BEEF-vdW on rescaled rev-vdW-DF2 geometries run on subsurface F_i in NiSi2(111) (Si termination), least tightly bound of 5 adsorbed F per cell (9.8 per nm²), incorporated at its most favorable site 2.58 to 5.16 Å into the slab, with the others kept on the surface (remark: the same calculation in rev-vdW-DF2 missed its lab check on pure metals; reference state: metastable, as a structure with another adatom moved lies lower) finished: energy relative to adsorbed F = 3.48 eV
hybrid DFT (HSE06) run on diamond-cubic Ge (Fd-3m), C on Ge's site next to S on Ge's site, at the measured lattice, charge +1, spin 1/2, about C3v symmetry, nucleus: Ge with 4 Ge at 2.45 Å, 7.49 Å from the atom with the most spin, mean of 3 alike (remark: the isotropic part lacks core polarization) finished: ⁷³Ge A-tensor principal component with the smallest absolute value = -0.99 MHz, ⁷³Ge hyperfine principal value A_2 (ordered by magnitude) = -1.08 MHz, germanium-73 hyperfine interaction along the principal axis of strongest coupling = -2.11 MHz
hybrid DFT (HSE06) run on beta-Ga2O3 (C2/m), Fe atom occupying a Ga lattice site (Fe_Ga), charge -1, spin 2, on the Ga site with 6 O at a mean 2.00 Å, about Cs symmetry, nucleus: Ga with 4 O at 1.80 to 1.88 Å, 3.28 Å from the atom with the most spin, mean of 2 alike (remark: rough, as it's sensitive to the k-mesh; the isotropic part lacks core polarization) finished: gallium-69 contact hyperfine constant = 2.19 MHz, dipolar hyperfine coupling T(⁶⁹Ga) (A∥ = A_iso + 2T) = 0.46 MHz
RPBE//r2SCAN+rVV10 run on LaCl3 (10-10), ligand transfer Cl* + HI → I* + HCl, which hands I to a top La atom (originally bonded to 8 Cl), in-plane supercell area: 1.96 nm2 (remark: r2SCAN+rVV10 missed its lab check on barriers; a lower path may exist; the saddle covers only part of the step; the saddle may be that of another motion) finished: energy barrier from the adsorbed state = 0.54 eV, E_TS relative to the separated reactants = 0.59 eV, transition-state energy relative to the adsorbed products = 0.20 eV, effective activation energy E_a,eff (largest uphill climb from any state to a later one, desorption included) = 0.59 eV
r2SCAN-D4/SMD//B3LYP-D4 run on the aqueous cleavage of the Si-C bond of Si(OH)2F-CH3 (a cluster model of a low-k organosilicate) by water (helped by ethylenediamine), 3 further explicit waters, etchant at 1 mol/L, associative path (remark: this method missed its lab check; the change with temperature is unreliable) finished: log₁₀(k_TST/s⁻¹) per bond (80 °C, [etchant] = 1 M) = -5.7
optB88-vdW//rev-vdW-DF2 run on acac detachment on Al/Ru-terminated RuAl(110) (Al(CH3CH(CH2)CH3)(acac) → Al(CH3CH(CH2)CH3) + acac, all species adsorbed), acac: acetylacetonate (remark: the same calculation in rev-vdW-DF2 missed its lab check; DFT didn't follow the whole path) finished: energy barrier for the surface reaction from the adsorbed initial state = 0.85 eV
DFT (r2SCAN) run on substitutional N on the O site in amorphous Ga-Zn-O (Ga:Zn = 1:2), for E_F at the conduction band minimum and ½N2 and ½O2 reservoirs, at the oxygen site formerly bound to gallium at 1.86 and 1.88 Å and zinc at 1.96 Å (remark: a learned potential made the glass; not checked against measurements, and a related check on crystals missed; a single hole may be bound too weakly; one site in one model) finished: formation energy of the defect in the 0 charge state = 4.35 eV
r2SCAN+rVV10 run on otherwise H-covered Si(001)-2×1, reaction In(CH3)3(g) → In(CH3)2* + CH3* (dissociative adsorption) at neighbouring atoms of two dimers in one row (bare Si and bare Si), 2.36 nm² cell (remark: this method missed its lab check on barriers; a lower path may exist; no saddle was found) finished: activation barrier from the start of the path = 0.00 eV
PBE0-D3(BJ) on r2SCAN+rVV10 geometries run on amorphous-phase Ta2O5, reaction Ta-O + H2S → Ta-SH + H-O of one molecule with one Ta-O bond, for one 1.84 Å Ta–O bond chosen for its low-energy transition state, attacked Ta coordinated by 6 O, leaving O by 2 Ta, Ta–O–Ta angle 141° (remark: a learned potential made the glass) finished: calculated E_LUMO − E_HOMO at Γ for the starting cell without the molecule = 5.52 eV, calculated zone-center band gap of the supercell with the intact molecule next to the reaction site = 4.91 eV
r2SCAN + defect scattering theory run on AuAl (P21/m), interstitial Cl (Cl_i), with one Au atom displaced from its lattice site, β = 92° (remark: not checked against measurements; less reliable, as a host atom has left its site; may depend on the cell's size) finished: average residual resistivity per at.% over crystal directions, dilute limit = 30.4 μΩ cm per at.%, Δρ_0,a/c in the dilute limit = 38.5 μΩ cm per at.%, dρ_0,b/dc (c → 0) = 32.8 μΩ cm per at.%, c-axis residual resistivity per atomic percent in the dilute limit = 19.8 μΩ cm per at.%
LAK on r2SCAN geometries run on amorphous 3:2:1 indium-gallium-zinc oxide, In atom (bonded to 5 O at 2.08 to 2.31 Å), pristine, quenched model 7 (remark: such values missed their lab check, which had only other elements; a learned potential made the glass; the sign means little, as η is near 1) finished: ¹¹⁵In C_Q = 252 MHz
ωB97X-D3(BJ) run on gas-phase protolysis Mo((CH3)3CN)2(N(CH3)2)2 + HCOOH → Mo((CH3)3CN)2(N(CH3)2)(HCOO) + HN(CH3)2 finished: ΔS_rxn at 298 K and 1 bar = -11.7 J/(mol K), reaction zero-point energy change ΔE_ZPE = 4.7 kJ/mol
r2SCAN on r2SCAN+rVV10 geometries run on F-covered AlN(0001) (3 F per 4 topmost Al), Cl atom (bonded to Zr, and to Al of the surface; one of 2 alike) of intact adsorbed ZrCl4, adsorbate coverage of 1.00 per nm² (remark: the slab has an unscreened polarization field; a bond of the surface opens) finished: ground-state QTAIM charge of Cl = -0.70 e, Bader charge of Cl with the core hole (hole charge included) = 0.02 e, extra electrons in the adsorbate's Bader volumes with the core hole relative to the ground state (overestimate of charge transfer) = 0.15
ωB97M-V//ωB97X-D3(BJ) run on gas-phase dissociative ionization e⁻ + AlCl(NMe2)2 → AlCl(NMe2) + NMe2⁺ (rearranged) + 2 e⁻ (remark: not checked against measurements) finished: thermochemical onset at 0 K = 9.73 eV
r2SCAN on HSE06 geometries run on ordered Hf0.5Zr0.5O2 (Pc), C atom occupying an O lattice site neighboring a La atom occupying a Zr lattice site (C_O–La_Zr), polar orthorhombic phase, Hf and Zr in alternate (001) planes, charge 0, spin 1/2, on the O site with 1 Hf and 2 Zr at a mean 2.11 Å, about C1 symmetry, nucleus: Zr with 7 O at 2.00 to 2.45 Å and 1 C at 2.18 Å, 2.18 Å from the atom with the most spin (remark: the isotropic part is numerically unsure by about 3 MHz; the isotropic part lacks core polarization; in a test radical the isotropic part was over 25% off the all-electron value) finished: isotropic ⁹¹Zr HFCC = -7.90 MHz
rev-vdW-DF2 run on reaction IrCl(CO)3* → IrCl(CO)2* + CO* on Si-terminated IrSi(011) (axes b < a < c) precovered with 7.6 Cl per nm², periodic surface cell of 1.57 square nanometres (remark: this method missed its lab check on clean surfaces' barriers; a bond is so stretched that an adsorbate may be little more than its pieces; the layer rearranges into a higher form than its reference, and a lower one may exist; an adsorbed state may be short-lived; it may split as it lands) finished: energy barrier for the surface reaction from the adsorbed initial state = 0.44 eV
r2SCAN+rVV10 run on TiN/Al0.67Sc0.33N/TiN stack in short circuit ((0001)-oriented wurtzite film, Ti-terminated (111) electrodes), 8 cation planes thick, ordered alloy with zigzag chains of the rarer cation, rock-salt TiN strained to fit the film, abrupt single-domain model, polarized from bottom to top, with one added N atom in the layer of cation plane 7 from the bottom, one per 55 Å², neutral cell, planes counted from the interface that the polarization points away from (remark: not checked against measurements; the electrode is strained by up to 5.6%; the defect may be spread over several sites) finished: Fermi-level-referenced band shift from the defect at cation plane 7 = -0.54 eV, Fermi-level-referenced band shift from the defect at cation plane 8 = -0.48 eV
DFT (r2SCAN) run on perfect crystal of hcp Ru, smallest cell, too small to slip, elongated along the normal to (21-30) at 0 K without lateral cell relaxation or shear, tensile stress counted positive finished: σ_n at ε = 18% = 46.0 GPa, σ_n at ε = 19.5% = 46.1 GPa, σ_n at ε = 20.25% = 46.0 GPa, σ_n at ε = 21% = 45.8 GPa, σ_n at ε = 24% = 44.5 GPa, σ_n at ε = 27% = 42.9 GPa
LAK on r2SCAN geometries run on amorphous 1:4:1 indium-gallium-zinc oxide, O atom (bonded to 2 In and 1 Ga at 1.91 to 2.16 Å), pristine, quenched model 4 (remark: such values missed their lab check; a learned potential made the glass) finished: ¹⁷O quadrupole coupling C_Q (eQV_zz/h) = 3.54 MHz
LAK on r2SCAN geometries run on In-Ga-O in the amorphous phase (In:Ga at. ratio 1:2), O atom (bonded to 2 In and 1 Ga; 3.16 Å from the defect) at an O vacancy holding two H (charge +2; as one H on metal and a hydroxyl; the missing O was bonded to 1 In and 2 Ga; nearest metals Ga at 1.9 Å, In at 2.2 Å, Ga at 2.5 Å, Ga at 2.8 Å and Ga at 3.6 Å) (remark: such values missed their lab check; a learned potential made the glass) finished: ¹⁷O quadrupole coupling C_Q (eQV_zz/h) = 3.93 MHz
RPBE//rev-vdW-DF2 run on cleavage of SiH3Cl* into SiH3* + Cl* on a tetragonal WSi2(112) slab terminated by Si and pre-covered by 4.0 N(CH3)2 per nm², periodic surface cell of 1.24 square nanometres (remark: the barrier may be too high, as the path starts above the reactants' lowest state; the reactant is unbound in this method, so this means little) finished: energy barrier for the surface reaction from the adsorbed initial state = 2.53 eV
DD-PBE0 on HSE06 geometries run on C (Fd-3m), substitutional Nb dopant (Nb_C), charge -1, spin 1, about Td symmetry, nucleus: Nb with 12 C at 1.90 to 2.59 Å, part of the defect and with the most spin (remark: transition-metal guests' couplings missed their lab check; much of the isotropic part may be the PAW potential's error; the PAW potential put a test molecule's isotropic part far off; the orbital term is left out, and may be large) finished: ⁹³Nb isotropic hyperfine coupling constant = -85.6 MHz
r2SCAN on PBEsol geometries run on amorphous solid Mo36Si54C10, formed by rapid cooling of the melt (remark: some light atoms bonded to each other; a learned potential made the glass) finished: rough Mo-derived fraction of the atom-projected DOS at the Fermi level = 86 %, rough Si-derived fraction of the atom-projected DOS at the Fermi level = 11 %, rough C-derived fraction of the atom-projected DOS at the Fermi level = 3 %
DFT (r2SCAN) run on wurtzite BeO (P63mc), B atom occupying a Be lattice site (B_Be), spin state with total moment 0 μB for defect charge +1 and 1 μB for defect charge 0 (remark: one charge is never the lowest (negative U); such energies were too low in their lab check) finished: vertical optical transition energy for electron ionization at q = 0 = 5.17 eV, classical (Franck-Condon) emission energy for radiative hole capture at charge 0 = 3.39 eV